Calculated properties

[ωB97M-V//ωB97X-D3(BJ)] vapor-phase conversion of HfCl4 and SiH(CH3)3 into HfHCl3 and SiCl(CH3)3 by exchange of ligands (remark: not checked against measurements): ΔrH(298 K) = 79.0 kJ mol⁻¹, molar Gibbs energy change on reaction at 100 °C and a pressure of 1 bar = 74.1 kJ mol⁻¹, molar Gibbs energy change on reaction at 200 °C and a pressure of 1 bar = 72.5 kJ mol⁻¹, molar Gibbs energy change on reaction at 300 °C and a pressure of 1 bar = 70.8 kJ mol⁻¹, molar Gibbs energy change on reaction at 400 °C and a pressure of 1 bar = 68.9 kJ mol⁻¹